{"formula": "the product complex of the gas-phase ligand exchange HfH2Cl2 + SiH4 → HfH3Cl + SiH3Cl", "case": "singlet", "xc": "ωB97X-D3(BJ)", "interatomic distance R(Hf-Cl) for the bond cleaved during the reaction [angstrom]": 2.69, "Mayer bond order of the Hf–Cl bond broken in the reaction": 0.34, "interatomic distance R(Si-H) for the bond cleaved during the reaction [angstrom]": 1.88, "Mayer bond order of the Si–H bond broken in the reaction": 0.33, "Hf-H bond distance (bond that forms during the reaction) [angstrom]": 1.89, "Mayer bond order for the hafnium–hydrogen bond established in the course of the reaction": 0.61}
{"formula": "gas-phase proton-transfer reaction Hf(CH3O)2Cl2 + CH3OH → Hf(CH3O)3Cl + HCl", "xc": "ωB97X-D3(BJ)", "bond length r(Hf–Cl) (reactant 1, reacting bond) [angstrom]": 2.36, "Mayer bond order of the reacting Hf-Cl bond in the first reactant": 1.03, "Hirshfeld partial charge on the Hf atom of the first reactant [e]": 0.77, "length of the reacting H–O bond in the second reactant [angstrom]": 0.96, "Mayer bond index for the H-O bond that reacts in the second reactant": 0.98}